First-principles data

DFT (r2SCAN) run on NiGa (Pm-3m, no. 221), decohesion between adjacent (111) planes, complementary Ga- and Ni-terminated surfaces, initial interplanar distance 0.83 Å at the cleavage plane (remark: not checked against measurements) finished: relaxed W_sep (1×1 cell, total for the two surfaces) = 3.16 J/m^2, rigid W_sep (both faces together, unrelaxed) = 3.67 J/m^2, theoretical cohesive strength for rigid-block separation = 21.1 GPa, displacement jump at peak traction = 0.55 Å, rigid separation energy per cut bond = 0.27 eV